First-principles data

crystal  case  theory  remark  quadrupole coupling eQVzz/h of ⁶⁹Ga [MHz]  field-gradient asymmetry η
wurtzite gallium nitride  interstitial Mo, charge +1, spin 1/2, about C3v symmetry, nucleus: Ga with 4 N at 1.93 to 1.95 Å, 3.78 Å from the atom with the most spin, mean of 3 alike  DFT-HSE06  the sign means little, as η is near 1  2.31  0.99